Simulation summary

When tetragonal ZnHfN2 (zinc hafnium nitride) in I4_1/amd, No. 141 is calculated with PBEsol, the harmonic mean of the directional hole effective masses is 0.559 m_e and the median optical transition energy is 5.069 eV.
When hexagonal Br2IK in P6_3/mmc, No. 194 is calculated with r2SCAN, the mean atomic volume is 48.6 A^3/atom.